Calculated properties

- V_O–N complex near the a-ZrO₂/a-Al₂O₃ interface, z = 0.1 Å into amorphous Al₂O₃, with z = 0 at interface 1: HISS (remark: one site in one model; a metastable level in HSE06; the same calculation in HSE06 missed its lab check) thermodynamic charge-state transition energy (+3/+2) measured from the valence band top of amorphous ZrO₂ 1.30 eV, thermodynamic charge-state transition energy (+2/+1) measured from the valence band top of amorphous ZrO₂ 2.53 eV, thermodynamic charge-state transition energy (+1/0) measured from the valence band top of amorphous ZrO₂ 2.18 eV